Computed values

r²SCAN predicts that S bound to the Ti vacancy in TiAlN₂ (space group I4₁/amd) (2 N adjacent to S, one Al relocated from its regular position to one of the Ti sites, including the cost of creating the vacancy, reference states: gaseous S₂ for S, pure Ti for the removed atom) (remark: not checked against measurements) has a dissolution energy neglecting zero-point vibrations of 6.41 eV and a ZPE-corrected solution energy of 6.47 eV.

HSE06 on r2SCAN geometries predicts that amorphous ZnSnO₃ with one added Co atom (q = +2, E_F = E_g/2 above the VBM, average of the lowest-energy sites of all cells) (remark: not checked against measurements; a learned potential made the glass; charge or spin leaves the guest in some cells; an electronic state is unsure; this method may prefer other sites) has an E_sol (ref. free Co atom) of -6.06 eV.